Simulation summary

Crystal  Symmetry  System  Functional  Remark  Result
K4GeSe4  P-43n  interstitial Se  r²SCAN+rVV10 with HSE06 band edges  -  transition level above valence band (+2/+1) 0.44 eV; transition level below conduction band (+2/+1) 2.79 eV; transition level above valence band (+1/0) 0.70 eV; transition level below conduction band (+1/0) 2.54 eV; transition level above valence band (0/-2) 2.96 eV; transition level below conduction band (0/-2) 0.28 eV
gallium(II) sulfide  #187  P(S), 2i site at (2/3, 1/3, 0.15)  DFT-HSE06  -  transition level above valence band (0/-1) 0.54 eV; transition level below conduction band (0/-1) 1.86 eV
GaMg2AgTe4  #121  Ag(Mg)  DFT-HSE06  -  transition level above valence band (0/-1) 0.39 eV; transition level below conduction band (0/-1) 1.79 eV
Ga2SiSe  #122  V(Si)  r²SCAN with HSE06 band edges  further charges may be stable  transition level above valence band (+2/+1) 0.40 eV; transition level below conduction band (+2/+1) 1.36 eV; transition level above valence band (+1/0) 0.43 eV; transition level below conduction band (+1/0) 1.32 eV; transition level above valence band (0/-1) 0.44 eV; transition level below conduction band (0/-1) 1.32 eV